Computed values

[DFT-r2SCAN] YTa7O19 (P-6c2): √⟨u²⟩ per Cartesian component for Y at 0 K = 0.040 Å, √⟨u²⟩ per Cartesian component for Ta at 0 K = 0.028 Å, √⟨u²⟩ per Cartesian component for O at 0 K = 0.056 Å